Calculated properties

Compound & System & Theory & Remark & Layer-averaged cation Bader charge (cation layer 1) [e] & Layer-averaged cation Bader charge (cation layer 2) [e] & Layer-averaged cation Bader charge (cation layer 3) [e] & Layer-averaged cation Bader charge (cation layer 4) [e] & Layer-averaged cation Bader charge (cation layer 5) [e] & Layer-averaged cation Bader charge (cation layer 6) [e] \\
\hline
FE Hf$_{0.5}$Zr$_{0.5}$O$_2$(111) (Pca2_1) between (111)-oriented platinum plates with no voltage across them & 6 cation planes thick, ordered alloy, fcc Pt strained to fit the film, abrupt single-domain model, polarization counted from cubic fluorite, with 1/2 N added for each outermost cation at its top interface, polarized toward the top interface, planes counted from the interface that the polarization points away from & r2SCAN+rVV10 & not checked against measurements; an electrode reconstructed & 2.62 & 2.67 & 2.67 & 2.67 & 2.67 & 2.63 \\